Simulation summary

baddeleyite-type HfO2, O self-interstitial, charge +1, spin 1/2, about C1 symmetry, nucleus: Hf with 8 O at 2.08 to 2.28 Å, 2.17 Å from the atom with the most spin; r²SCAN on HSE06 geometries (remark: the isotropic part lacks core polarization); ¹⁷⁷Hf isotropic hyperfine parameter a_iso -15.5 MHz; axial hyperfine constant b of hafnium-177 with A∥ = a + 2b -0.41 MHz